{"compound": "Cu2HgSiS4", "space_group": "Pmn21", "system": "Cu migration by the vacancy mechanism, charge: 1, path: the easiest", "method": "r²SCAN on a learned potential's paths", "E_m [eV]": 0.76}
{"compound": "AsGa", "system": "diffusion of interstitial Cu, 1+ charge state", "method": "RPA+ on HSE06's orbitals", "3D migration barrier [eV]": 0.22}
{"compound": "β-Ga2O3", "system": "diffusion of interstitial Fe, 2+ charge state, unpaired electrons: 4", "method": "HSE06 hybrid DFT", "migration energy (E_m) parallel to [0 1 0] [eV]": 0.40}
{"compound": "GaP", "system": "diffusion of interstitial Be, 2+ charge state", "method": "CCSD(T) embedded in RPA+", "3D migration barrier [eV]": 0.96}
{"compound": "θ-Al2O3", "system": "diffusion of interstitial In, 1+ charge state", "method": "r2SCAN meta-GGA", "migration energy (E_m) parallel to [0 1 0] [eV]": 1.03, "upper limit of the migration energy within the (1 0 0) plane [eV]": 2.71, "migration barrier ΔE_m in all three dimensions (upper limit) [eV]": 2.80}
{"compound": "Sc2Te3", "space_group": "Fddd, #70", "system": "Sc vacancy diffusion, ion charge: 3, path: the easiest", "method": "HSE06 on a learned potential's paths", "E_m [eV]": 1.25}
{"compound": "hexagonal La2O3", "system": "Vac_La-mediated Fe_La diffusion, 3- charge state, unpaired electrons: 5", "method": "HSE06 hybrid DFT", "barrier to migration along the (0 0 1) plane [eV]": 1.49, "energy of the highest saddle point for an impurity jump [eV]": 1.22}
{"compound": "ZnO", "space_group": "P63mc", "system": "Hf migration by the interstitial mechanism, wurtzite, charge +4", "method": "r2SCAN meta-GGA", "barrier to migration along the (0 0 1) plane [eV]": 1.87, "migration barrier ΔE_m in all three dimensions (upper limit) [eV]": 2.24}
{"compound": "SnO", "space_group": "P4/nmm", "system": "F migration by the interstitial mechanism, tetragonal, charge -1", "method": "r2SCAN meta-GGA", "barrier to migration along the (0 0 1) plane [eV]": 0.17, "migration barrier ΔE_m in all three dimensions (upper limit) [eV]": 1.25}
{"compound": "Si", "system": "diffusion of interstitial As, 1+ charge state", "method": "r2SCAN meta-GGA", "remark": "In r2SCAN a form with the displaced host atom further from the guest, or the host further rearranged, lies up to 0.1 eV below the lowest compact form", "3D migration barrier [eV]": 0.11}
{"compound": "3C-CSi", "system": "diffusion of interstitial K, 1+ charge state, unpaired electrons: 2", "method": "CCSD(T) embedded in RPA+", "remark": "If the spin changes on the way, to 0 unpaired electrons, the barrier in r2SCAN could be as low as 1.42 eV; If the spin changes on the way, to 0 unpaired electrons, the barrier in HSE06 could be as low as 1.24 eV; The program warned of gap_may_close; The region's orbitals weren't clearly set apart from the rest in both structures, so the two regions may not be alike; The program warned of embedding_orbital_count_uncertain and gap_may_close; this method missed its lab check", "3D migration barrier [eV]": 1.62}
{"compound": "α-quartz GeO2", "system": "diffusion of interstitial He, neutral charge state", "method": "r2SCAN meta-GGA", "remark": "this method missed its lab check", "energy barrier to migration along [0 0 1] [eV]": 0.16}
{"compound": "polar orthorhombic HfO2", "system": "diffusion of interstitial Au, 3+ charge state", "method": "RPA+ on HSE06's orbitals", "remark": "In earlier runs, with structures that HSE06 relaxed itself, its barrier was 2.27 eV, so r2SCAN's may not suit this or the later methods; this method missed its lab check", "energy barrier to migration along [0 0 1] [eV]": 1.97}
{"compound": "CdTe", "system": "diffusion of interstitial Be, 2+ charge state", "method": "RPA+ on r²SCAN's orbitals", "remark": "this method missed its lab check", "3D migration barrier [eV]": 0.76}
{"compound": "cuprite Cu2O", "system": "diffusion of interstitial Ni, 1+ charge state, unpaired electrons: 1", "method": "r2SCAN meta-GGA", "3D migration barrier [eV]": 0.57}
{"compound": "fluorite-type CaF2", "system": "Ca vacancy diffusion, 2- charge state", "method": "HSE06 hybrid DFT", "remark": "not checked against measurements", "migration energy for a single jump over the shortest distance (3.85 Å) [eV]": 2.15}
{"compound": "La2MoO6", "space_group": "P2_1/c, #14", "system": "La vacancy diffusion, ion charge: 3, path: the easiest", "method": "HSE06 on a learned potential's paths", "E_m [eV]": 1.33}
{"compound": "zinc-blende BN", "system": "diffusion of interstitial Sb, 1- charge state", "method": "r2SCAN meta-GGA", "remark": "this method missed its lab check", "3D migration barrier [eV]": 5.57}
{"compound": "AlAs", "system": "Ag migration by the interstitial mechanism, zinc-blende, charge +1", "method": "RPA+ on HSE06's orbitals", "3D migration barrier [eV]": 0.30}
{"compound": "MgO", "system": "Vac_Mg-mediated Li_Mg diffusion, 3- charge state", "method": "RPA+ on r²SCAN's orbitals", "remark": "The guest and the vacancy have formal charges of one sign, so they may repel, and be kept together only by the definition; this method missed its lab check", "3D migration barrier [eV]": 1.43}
{"compound": "WS2", "system": "Cu migration by the interstitial mechanism, bulk 2H, charge +1", "method": "RPA+ on HSE06's orbitals", "remark": "The program warned of gap_may_close; this method missed its lab check", "hopping barrier within the (0 0 1) plane [eV]": 0.36}
{"compound": "SrTiO3", "system": "Co migration by the interstitial mechanism, tetragonal, charge +2, unpaired electrons: 1", "method": "CCSD(T) embedded in RPA+", "remark": "The search reached its limit of time before it had tried every likely hop, so a lower path is likelier than usual; If the spin changes on the way, to 3 unpaired electrons, the barrier in r2SCAN could be as low as 1.56 eV; If the spin changes on the way, to 3 unpaired electrons, the barrier in HSE06 could be as low as 1.48 eV; this method missed its lab check", "3D migration barrier [eV]": 2.00}
{"compound": "GaN", "system": "diffusion of interstitial Mg, 2+ charge state", "method": "HSE06 hybrid DFT", "3D migration barrier [eV]": 2.11}
{"compound": "ordered zinc-blende Si0.5Ge0.5", "system": "diffusion of interstitial Au, 1+ charge state", "method": "r2SCAN meta-GGA", "3D migration barrier [eV]": 0.41}
{"compound": "epsilon-In2S3", "system": "S vacancy diffusion, ion charge: -2, path: the easiest", "method": "r²SCAN on a learned potential's paths", "E_m [eV]": 1.00}
{"compound": "Sr2Sb2O7", "space_group": "Imma", "system": "Sr migration by the interstitial mechanism, charge: 2, path: the easiest", "method": "r²SCAN on a learned potential's paths", "E_m [eV]": 0.06}
{"compound": "WC-type NTa", "system": "Vac_Ta-mediated Ni_Ta diffusion", "method": "r2SCAN meta-GGA", "barrier to migration along the (0 0 1) plane [eV]": 2.81, "energy of the highest saddle point for an impurity jump [eV]": 1.55, "migration barrier ΔE_m in all three dimensions (upper limit) [eV]": 3.90}
{"compound": "Ge", "system": "diffusion of interstitial Mg, 2+ charge state", "method": "r2SCAN meta-GGA", "3D migration barrier [eV]": 0.78}
{"compound": "AsBSi2", "space_group": "I-42d, #122", "system": "diffusion of interstitial As, path: the easiest", "method": "HSE06 on a learned potential's paths", "E_m [eV]": 0.74}
{"compound": "Ni", "system": "Vac_Ni-mediated Ti_Ni diffusion", "method": "r2SCAN meta-GGA", "3D migration barrier [eV]": 1.23, "energy of the highest saddle point for an impurity jump [eV]": 0.55, "Arrhenius activation energy for diffusion [eV]": 2.64, "vacancy formation energy (E_vf) [eV]": 1.52, "dopant–vacancy binding energy (positive for a bound pair) [eV]": 0.11, "measured": "Ni (Fm-3m): activation energy of diffusion 2.66 eV (for Ti)"}
{"compound": "wurtzite BeO", "system": "diffusion of interstitial Ga, 3+ charge state", "method": "r2SCAN meta-GGA", "barrier to migration along the (0 0 1) plane [eV]": 2.15, "migration barrier ΔE_m in all three dimensions (upper limit) [eV]": 2.59}
{"compound": "bixbyite In2O3", "system": "O vacancy diffusion, 2+ charge state", "method": "r2SCAN meta-GGA", "remark": "not checked against measurements", "migration energy for a single jump over the shortest distance (2.81 Å) [eV]": 0.88}